First-principles data

Within DFT-HSE06, substitutional Ti on the Hf site in hafnon (HfSiO4) (charge -2, spin 1, about Cs symmetry, nucleus: Si with 4 O at 1.60 to 1.63 Å, 3.53 Å from the atom with the most spin) (remark: the isotropic part lacks core polarization) is found to have an A_iso(²⁹Si) of -3.55 MHz and an axial spin-dipolar term b of the ²⁹Si A-tensor (A∥ = a_iso + 2b) of 0.36 MHz. Within DFT-PBEsol, an isolated Ta adatom on Cu(100) under 1.5% biaxial compressive strain (remark: the same calculation in r2SCAN+rVV10 missed its lab check on metal adatoms; functionals disagree on its spin) is found to have an adatom binding energy relative to the free atom (negative = bound) of -5.256 eV. A Ga atom (with a share of the trapped electrons; neighbours O at 1.85 and 1.95 Å; nearest metal Zn at 2.43 Å; 3.57 Å from the defect) at interstitial H (charge -1; as a hydroxyl; nearest metals Ga at 2.4 Å, Zn at 2.4 Å, Zn at 2.5 Å, Ga at 3.0 Å and Ga at 3.4 Å) in amorphous ternary oxide containing gallium and zinc in a mole ratio of 2 to 1 was studied in HSE06 on r2SCAN geometries (remark: such values missed their lab check; a learned potential made the glass; metals trap two of the electrons; includes a lasting rearrangement of the glass), where its nuclear quadrupole coupling constant C_Q of ⁷¹Ga equals 46.7 MHz and its electric field gradient asymmetry parameter equals 0.84. Within binary-encounter-Bethe (BEB) theory on G0W0 levels//ωB97X-D3(BJ), gaseous SiF(NMe2)2 (name: bis(dimethylamido)fluorosilicon) (remark: not checked against measurements) is found to have an electron-impact total ionization cross section (TICS) at 50 eV of 19.6 Å², an electron-impact total ionization cross section (TICS) at 70 eV of 21.0 Å², an electron-impact total ionization cross section (TICS) at 100 eV of 20.5 Å², an electron-impact total ionization cross section (TICS) at 200 eV of 16.5 Å², an electron-impact total ionization cross section (TICS) at 500 eV of 9.75 Å² and an electron-impact total ionization cross section (TICS) at 1000 eV of 5.93 Å². Within rev-vdW-DF2, an ordered monolayer of the amine C6H7N (R-NH2 → RNH2*, R = phenyl) on bare tetragonal SrTiO3(001), TiO2-ended (remark: not checked against measurements; a small difference, which magnifies errors; at one density or more, not every molecule is bonded to the surface) is found to have an energy change per molecule added on taking the packing density from 3.30 to 4.95 per nm² (negative if energy is released) of -0.7 eV. Within ωB97X-D3(BJ), the gas-phase ligand exchange Ti(N(CH3)2)3Cp + AlH3 → TiH(N(CH3)2)3 + AlH2Cp is found to have a ΔS_rxn at 298 K and 1 bar of 44.1 J/(mol K) and a zero-point energy correction to the reaction enthalpy of -0.3 kJ/mol. Within B3LYP-D4/C-PCM, the aqueous cleavage of the Si-O bond of Si(OH)2-O in the ring Si(OH)2O(SiH2O) (a cluster model of strained SiO2) by F⁻ with NH4⁺ (3 further explicit waters, etchant at 1 mol/L, its parts already together, associative path) (remark: this method missed its lab check) is found to have a Gibbs free energy increase at 25 °C between the two points that define the ωB97M-V barrier of 18.8 kJ/mol. A Cl atom (bonded to Ti; Cl-Ti 2.24 Å) of intact adsorbed TiCl4 on bare a-Al2O3 (coverage 0.90 per nm²) was studied in PBEsol ΔSCF on r2SCAN+rVV10 geometries (remark: not checked against measurements; one small patch, and a learned potential made the glass; at best metastable, as a reacted form is lower), where its ΔBE(Cl 2p3/2) vs. Cl bonded to Ti in TiCl4(g) equals -1.31 eV. Within DFT-r2SCAN, anatase TiO2 (I41/amd) doped with Sb on 1.56% of the Ti sites (4.6×10²⁰ cm⁻³) (periodic array of neutral dopants, at the undoped r2SCAN lattice, no spin-orbit coupling) (remark: the same calculation in HSE06 missed its lab check) is found to have a calculated shift in band-gap energy when the undoped host is given as many electrons, balanced by a uniform positive background charge of 0.021 eV, an electron optical effective mass (undoped host, same electron concentration, jellium background) of 0.773 m_e and a Drude plasma frequency of the pristine host with the same electron concentration and a uniform compensating background of 0.903 eV. the reaction Ti(CH3)Cp2* → TiCp2* + CH3* on Si/Ti-terminated C54-TiSi2(131) (axes a < b < c) was studied in harmonic transition-state theory on RPBE//rev-vdW-DF2 (remark: an adsorbate's ring lies on the surface, and has nearly left its metal), where its log10 k_fwd (s⁻¹) at 200 °C equals 7.3, its log10 k_fwd (s⁻¹) at 300 °C equals 8.3, its log10 k_fwd (s⁻¹) at 400 °C equals 9.1 and its base-10 logarithm of the per-site reverse rate constant in s⁻¹ at 300 °C and unit coverages equals 2.6. BP:Ge (F-43m, [Ge] = 2.7×10²¹ cm⁻³, 6.25% of the P sublattice) (periodic array of neutral dopants, at the undoped r2SCAN lattice, no spin-orbit coupling) was studied in LAK on r2SCAN geometries (remark: not checked against measurements), where its Fermi level penetration into the valence band (rigid bands of the pure host, same hole density) equals 0.556 eV and its D(E_F) for rigid bands of the pure host at matched hole density equals 7.8e+21 per eV per cm³. SiGe:O (F-43m, [O] = 1.5×10²¹ cm⁻³, 6.25% of the Ge sublattice) (ordered alloy, periodic array of neutral dopants, at the undoped r2SCAN lattice, site symmetry mm2, no spin-orbit coupling) was studied in HSE06 on r2SCAN geometries (remark: not checked against measurements; the host is distorted throughout the cell; the valence band edge is ill-defined), where its doping-induced shift of the lowest sublevel of the split valence band edge equals -0.388 eV, its spectral weight of the lowest sublevel of the split valence band edge equals 40 %, its dopant-induced energy shift of the second-lowest-lying state split from the valence-band edge equals 0.151 eV, its spectral weight of the second-lowest VBM-derived level equals 28 %, its doping-induced shift of the third-lowest level into which the valence band edge splits equals 1.231 eV and its spectral weight of the third-lowest component of the split valence band edge equals 14 %. Within r2SCAN+rVV10, a Xe atom (bonded to 2 F) of intact adsorbed XeF2 on bare monoclinic-phase ZrO2 (-111) substrate (coverage 0.75 per nm²) (remark: at best metastable, as a reacted form is lower) is found to have a shortest Xe–F bond of 1.96 Å, a length of the longest xenon–fluorine bond of 2.09 Å and a height z (z = 0 at the top heavy atom of the adsorbate-free surface) of 2.1 Å. Within PBEsol (partly with r2SCAN force constants) + T-matrix and Boltzmann transport, a Te substitutional in Ge (charge +1, 1 unpaired electron, no free-carrier scattering, 1e20 defects/cm³, 300 K, relaxation-time approximation) (remark: the same calculation in r2SCAN missed its lab check on dopants that give free carriers; leaves out scattering by the defect's spin or reorientation; from a small supercell, whose images affect the defect strongly; the host's gap nearly or wholly closes in this functional) is found to have a phonon frequency at 50% cumulative lattice thermal conductivity of 0.99 THz and a phonon mean free path ℓ at which the normalised accumulated κ is 50% of 720 nm. Within optB88-vdW//rev-vdW-DF2, adsorbed W atom on the Si-terminated (112) surface of tetragonal WSi2 carrying 4.8 preadsorbed CH per nm² (1.24 nm² cell) (remark: the same calculation in rev-vdW-DF2 missed its lab check on clean surfaces; the layer rearranges into a higher form than its reference, and a lower one may exist) is found to have a formation energy relative to W(s) of 1.26 eV and a shift in adsorption energy vs. the clean surface (positive if weaker) of -0.18 eV. Within DFT-HSE06, the Al-H pair (Al_Si–H_i) in β-Si3N4 (net spin 1 μB at charge -1 and 0 μB at charge -2) (remark: one charge is never the lowest (negative U); it has rearranged away from the named sites; the pair isn't bound at some charges; one vibration describes it poorly; such barriers missed their lab check, and real ones can be far lower) is found to have a height of the crossing point above the initial-state minimum in the configuration coordinate diagram, electron capture at q = -1 of 0.50 eV, a Marcus barrier for conduction-band electron capture by the -1 charge state of 0.07 eV and a Marcus barrier for hole capture in charge state -2 of 0.21 eV. F migration by the interstitial mechanism in NbN [P-6m2] (in the fastest direction, along [001]) was studied in r2SCAN + harmonic transition-state theory (remark: not checked against measurements), where its log10 diffusivity (m²/s, T = 100 °C) equals -47.8, its log10 diffusivity (m²/s, T = 400 °C) equals -29.2, its log10 diffusivity (m²/s, T = 800 °C) equals -20.5, its activation energy for diffusion from the Arrhenius slope at 400 °C equals 3.10 eV and its log10 of the diffusion pre-exponential factor D_0 (m²/s) at 400 °C equals -6.0. a substrate-free MoS2 monolayer with sulfur vacancies on 1/16 of its top-face S sites and adsorbed SiF4 (coverage 0.72 per nm², intact) was studied in r2SCAN+rVV10, where its d_min(Si_ads···S_surf), nonbonded equals 3.62 Å and its largest change in Si–F bond distance upon adsorption equals 0.004 Å. Sc/W co-doped orthorhombic Pbcn HfO2 with 6.25% Sc and 3.12% W on the cation sites (stress-free, one quasi-random Hf29Sc2WO64 cell) was studied in HSE06 on r2SCAN+rVV10 geometries (remark: not checked against measurements), where its calculated band gap (counting any defect levels) equals 4.5 eV. Within LAK on r2SCAN geometries, an In atom (with a share of the trapped electrons; neighbours O at 2.09, 2.13, 2.30 and 2.39 Å; nearest metal Zn at 2.49 Å; 4.04 Å from the defect) at interstitial H (charge -1; as a hydroxyl; nearest metals In at 2.3 Å, In at 2.5 Å, Zn at 2.5 Å, Zn at 2.6 Å and Zn at 2.7 Å) in amorphous In-Ga-Zn oxide (In:Ga:Zn = 2:1:3) (remark: such values missed their lab check, which had only other elements; a learned potential made the glass; metals trap two of the electrons, and in HSE06 such forms are almost never as stable as charge +1) is found to have a ¹¹⁵In quadrupolar coupling constant C_Q of -482 MHz and an electric field gradient asymmetry parameter of 0.13. Within HISS, B on Si's site with added H near the interface of SiO2 on Si(001) (model 3) (7.7 Å into the Si from interface 1) (remark: one site in one model; one charge is only metastable; the same calculation in HSE06 missed its lab check) is found to have a 0/-1 trap level above the silicon valence band edge of 1.59 eV. An O atom (bonded to 1 In, 1 Ga and 1 Zn; 2.87 Å from the defect) at an O vacancy holding one H (charge +1; as H on metal; the missing O was bonded to 3 In; nearest metals In at 2.0 Å, In at 2.1 Å, In at 2.3 Å, Zn at 2.8 Å and Ga at 3.3 Å) in amorphous mixed oxide of indium, gallium and zinc in the atomic proportions 3:1:1 was studied in DFT-r2SCAN (remark: such values missed their lab check; a learned potential made the glass; includes a lasting rearrangement of the glass; the sign means little, as η is near 1), where its ¹⁷O quadrupole coupling constant (C_Q) equals 4.96 MHz and its electric field gradient asymmetry parameter equals 0.98. Within CCSD(T)//ωB97X-D3(BJ), the gas-phase dissociative electron attachment e⁻ + TeF6 → TeF5⁻ + F (remark: not checked against measurements) is found to have a thermochemical threshold at 0 K of -0.64 eV. Within B3LYP-D4/C-PCM with no outer waters, the aqueous species TeO(H2PO4)2(OH)3⁻ (octahedral, singlet, ligand bound by 2 phosphoryl O, protonated at phosphoryl O ×4; ligand, in any protonation state: phosphate) is found to have a shortest Te–O(phosphoryl) bond length of 2.044 Å, a longest tellurium–phosphoryl O bond length of 2.066 Å, a Te–O(oxo) bond distance of 1.884 Å, a shortest tellurium–hydroxide bond length of 1.946 Å and a longest Te–OH bond length of 1.965 Å. Within rev-vdW-DF2, a ZrS2-supported SnSSe layer (Se-Sn-S bottom to top) in AbC CbA registry (sites lettered from the bottom, anions in capitals, strained to a common lattice) (remark: not checked against measurements) is found to have a ΔV (top vacuum − bottom vacuum) of -221.1 mV. A C atom (bonded to H and 2 C, and to 3 W of the surface) of intact adsorbed Pt(MeCp)Me3 on clean W(110) surface (coverage 0.88 per nm²) was studied in RPBE ΔSCF on r2SCAN+rVV10 geometries (remark: not checked against measurements; partly dissociated, with a bond stretched by over 18%; at best metastable, as a reacted form is lower), where its core-level C 1s binding-energy shift (relative to C bonded to H, 2 C and Pt in gaseous Pt(MeCp)Me3, 1.41, 1.43 and 2.33 Å from its heavy neighbours, after adding the adsorbate-free surface's work function) equals -0.93 eV. Within r2SCAN on HSE06 geometries, C on Si's site next to Cl on C's site in 4H-SiC [P63mc] (4H polytype, charge +2, spin 1/2, on the hexagonal site of Si and the quasi-cubic site of C, about Cs symmetry, nucleus: C with 1 C at 1.57 Å and 3 Si at 1.91 to 1.95 Å, 1.57 Å from the atom with the most spin, mean of 2 alike) (remark: in a test radical the isotropic part was over 25% off the all-electron value) is found to have a ¹³C isotropic hyperfine parameter a_iso of -14.5 MHz and a ¹³C anisotropic hyperfine parameter b (A∥ = a + 2b) of 1.44 MHz. the reaction IrO(chd)* → IrO* + chd* on Ir(211) (chd: 1,3-cyclohexadiene) was studied in harmonic transition-state theory on rev-vdW-DF2 (remark: this method missed its lab check on barriers; an adsorbate's ring lies on the surface, and has nearly left its metal; DFT didn't follow the whole path), where its log10 k_fwd (s⁻¹) at 200 °C equals 12.0, its log10 k_fwd (s⁻¹) at 300 °C equals 12.1 and its log10 k_fwd (s⁻¹) at 400 °C equals 12.2. a silicon dangling bond back-bonded to three N atoms with an F atom added, near the interface of Si3N4 on the polar faces of GaN (5.1 Å into the amorphous Si3N4 from interface 2, the N face, (000-1), of GaN against Si3N4) was studied in DFT-r2SCAN (remark: one site in one model; the site was built around H, so may be tight; a lower structure may be missing; not checked against measurements), where its energy released on binding a free F atom, with the defect in charge state 0 both before and after equals 6.69 eV, its binding energy relative to an isolated F atom (positive if bound) with the Fermi level at the valence band maximum of GaN equals 5.71 eV, its binding energy with respect to free atomic fluorine for a mid-gap Fermi level in GaN (positive means favourable) equals 6.69 eV and its binding energy with respect to free atomic fluorine for a Fermi level at the GaN conduction-band edge (positive means favourable) equals 6.69 eV. The Al-H pair (Al_Sc–H_i) in cubic Sc2O3 (in its lowest form at each charge) was studied in DFT-HSE06 (remark: not checked against measurements), where its V_rel (q = +1, E_F = VBM) equals -5.7 Å³, its Ω_rel for q = +1 with E_F at the conduction-band minimum equals -4.4 Å³, its minimum dE_f/dε over defect orientations for biaxial tensile strain in the (001) plane, q = +1, E_F at the VBM equals 48 meV/%, its upper bound over defect orientations of the formation energy change per unit tensile biaxial strain in the (001) plane, charge +1, Fermi level at VBM equals 109 meV/%, its lowest slope of formation energy vs. tensile strain among defect orientations, uniaxial stress along [110], charge +1, Fermi level at the valence band maximum equals 3 meV/% and its strain coefficient of the formation energy (tension positive) for uniaxial loading along [110] with free lateral relaxation, most positive over orientations, charge +1, Fermi level at E_V equals 45 meV/%. Within transition-state theory on r2SCAN+rVV10, a single Pt adatom at a close-packed step on the Au(100) surface (remark: this method missed its lab check on barriers; the search for paths was incomplete; the adatom is metastable, as it's lower once it enters or rearranges the surface; a saddle lies slightly off the traced path) is found to have a rate constant k(25 °C) per path for hops along the step's lower edge of 10 s⁻¹, a rate constant k(100 °C) per path for hops along the step's lower edge of 2100 s⁻¹, a rate constant k(250 °C) per path for hops along the step's lower edge of 900000 s⁻¹ and a rate constant k(400 °C) per path for hops along the step's lower edge of 2.6e+07 s⁻¹. Within ωB97X-V, the homogeneous gas reaction in which Ru(C6H6) oxidatively adds HF to afford RuH(C6H6)F is found to have a q_Hirshfeld(Ru) in the first reactant of 0.20 e.